[DFT-PBEsol] (100) CaNi2Ge2 surface [No. 139], film thickness 4.0 Å: E_vac − EF = 4.00 eV